DFT results

We ran DFT-r2SCAN on Mn2CoSi3 (manganese cobalt silicide) in Cmmm, no. 65 (remark: not the ground state) and found that its electronic DOS in a window of about ±0.2 eV centered on the Fermi energy is 0.423 states/eV per atom, its spin polarization ratio near the Fermi energy is -49.90 % and its maximum site-projected spin moment is 2.114 Bohr magnetons.
We ran DFT-PBEsol on UFe2Si2 (uranium iron silicide) in I4/mmm, no. 139 and found that its electronic DOS in a window of about ±0.2 eV centered on the Fermi energy is 0.800 states/eV per atom, its spin polarization ratio near the Fermi energy is -9.43 %, its modulus of rigidity (Hill average) is 85.55 GPa, its Young's modulus E in the Hill approximation is 224.1 GPa, its elastic stiffness constant C11 is 264.7 GPa and its elastic stiffness constant C12 is 217.0 GPa.
When Ni3Ag2Cu2 in C2/m (on the lattice of Pd3Ag2Cu2) is calculated with DFT-HSE06, the electronic DOS in a window of about ±0.2 eV centered on the Fermi energy is 0.267 states/eV per atom, the spin polarization ratio near the Fermi energy is -10.62 % and the maximum site-projected spin moment is 1.041 Bohr magnetons.
When intermetallic Ni3AuIn2 in P6/mmm, no. 191 is calculated with DFT (LDA), the electronic DOS in a window of about ±0.2 eV centered on the Fermi energy is 0.765 states/eV per atom, the modulus of rigidity (Hill average) is 48.55 GPa, the Young's modulus E in the Hill approximation is 130.7 GPa, the elastic stiffness constant C11 is 220.0 GPa, the elastic stiffness constant C12 is 138.2 GPa and the elastic stiffness constant C13 is 79.63 GPa.
When intermetallic Fe2Ga3 in P-3m1, no. 164 is calculated with DFT-HSE06, the electronic DOS in a window of about ±0.2 eV centered on the Fermi energy is 0.175 states/eV per atom, the spin polarization ratio near the Fermi energy is -14.32 % and the maximum site-projected spin moment is 2.707 Bohr magnetons.
When Hf3Zr3CoSb2 (hafnium zirconium cobalt antimonide) in P-62m, no. 189 is calculated with DFT-HSE06, the electronic DOS in a window of about ±0.2 eV centered on the Fermi energy is 0.487 states/eV per atom.
We ran DFT-HSE06 on purple plague (AuAl2) in Fm-3m, no. 225 (+1% biaxial strain in the (111) plane) and found that its electronic DOS in a window of about ±0.2 eV centered on the Fermi energy is 0.260 states/eV per atom and its mean carrier speed at the Fermi energy is 12.67 10⁵ m/s.
We ran DFT-PBEsol on BaPtSi3 (barium platinum silicide) in I4mm, no. 107 (-4.5% biaxial strain in the (001) plane, other dimensions held) and found that its electronic DOS in a window of about ±0.2 eV centered on the Fermi energy is 0.281 states/eV per atom, its energy difference ΔE with respect to the unstrained lattice is 65.13 meV/atom and its average in-plane stress (tensile positive) is -13.44 GPa.
We ran mBEEF on Mo2Co3Si4 (molybdenum cobalt silicide) in Imm2, no. 44 (+3.6% biaxial strain in the (001) plane) and found that its electronic DOS in a window of about ±0.2 eV centered on the Fermi energy is 0.696 states/eV per atom.
We ran DFT-r2SCAN on CeRu2CP in Cmcm, no. 63 (+2.25% biaxial strain in the (001) plane) (remark: doubtful: the average over energy may be far from the value at the Fermi level itself, and can even change the other way) and found that its electronic DOS in a window of about ±0.2 eV centered on the Fermi energy is 1.089 states/eV per atom.
When InBPSb in Pmmm, no. 47 is calculated with mBEEF, the electronic DOS in a window of about ±0.2 eV centered on the Fermi energy is 0.427 states/eV per atom.
We ran DFT-PBEsol on intermetallic Pd3Cu4 in Immm, no. 71 (on the lattice of Pd3Au4) and found that its electronic DOS in a window of about ±0.2 eV centered on the Fermi energy is 0.482 states/eV per atom.
We ran MS0 on intermetallic ZrCoNiZn in F222, no. 22 (+1.5% biaxial strain in the (110) plane) and found that its electronic DOS in a window of about ±0.2 eV centered on the Fermi energy is 0.475 states/eV per atom and its mean carrier speed at the Fermi energy is 4.050 10⁵ m/s.
We ran r²SCAN+rVV10 on intermetallic Ta7Ni in Im-3m, no. 229 and found that its electronic DOS in a window of about ±0.2 eV centered on the Fermi energy is 1.037 states/eV per atom.
When intermetallic WRh2Al in P4/mmm, no. 123 (+2% biaxial strain in the (100) plane, other dimensions held) is calculated with mTASK, the electronic DOS in a window of about ±0.2 eV centered on the Fermi energy is 0.274 states/eV per atom and the mean carrier speed at the Fermi energy is 6.809 10⁵ m/s.
We ran r²SCAN+rVV10 on Y2Cd3Si2 in C2/m (on the lattice of Y2Al3Si2) and found that its electronic DOS in a window of about ±0.2 eV centered on the Fermi energy is 0.422 states/eV per atom.